C34H22S4 (space group C2/m), at 1 GPa
functional: rVV10
hole conductivity effective mass (directional harmonic mean): 1.017 m0